[Ru(C4H3O6)(OH)(H2O)2] species in an aqueous medium, octahedral, triplet, ligand bound by 1 alcohol O and 2 carboxyl O, protonated at alcohol O; ligand, in any protonation state: L-tartrate / B3LYP-D4/C-PCM with no outer waters / Ru–O bond length to the ligand's alcohol group: 1.901 angstrom / length of the shortest bond between Ru and a carboxyl O of the ligand: 1.986 angstrom / max r(Ru–O) for bound carboxyl O: 2.030 angstrom / ruthenium–hydroxide bond length: 1.896 angstrom / shortest Ru–O_w bond distance: 2.103 angstrom / max. ruthenium–water bond length r(Ru–O_w): 2.121 angstrom